Calculated properties

PBE+D3(BJ) run on NbW2MoSe8 (Pmm2) finished: density of states within about 0.4 eV of the Fermi level = 0.282 states/eV per atom